HSE06 run on In₂Rh (P4/mmm, tetragonal) (remark: doubtful: it includes the strain energy of another functional's geometry) finished: E − E(I4/mcm) = -2.24 meV per atom